Computed values

## B2 NiAl (space group Pm-3m), Cr substituting for Al, 1 in 16
PBE results
unit-cell edge length a: 2.895 Å
average distance from the dopant site to its 8 nearest neighbors: 2.529 Å
relative change in volume per atom: 0.198 %

## TiPtSe₂Te₂ (space group Pm)
PBE+D3(BJ) results
unit-cell edge length a: 5.945 Å
unit cell dimension b: 3.733 Å
length of lattice vector c: 6.147 Å

## Th₂SiGe, slab cut parallel to the (010) plane, around 12 Å in thickness, indices relative to the ordered structure's axes
PBEsol results
unit-cell edge length a: 4.204 Å
unit cell dimension b: 7.858 Å
avg. NN distance rNN: 2.831 Å
thickness d from the bottommost to the topmost atom: 10.18 Å

## SnGe₃ (space group P3m1), P at the Sn position, doped with 11.1% phosphorus
r2SCAN results
unit-cell edge length a: 4.140 Å
length of lattice vector c: 6.841 Å
average distance from the dopant site to its 4 nearest neighbors: 2.426 Å
relative change in volume per atom: -1.621 %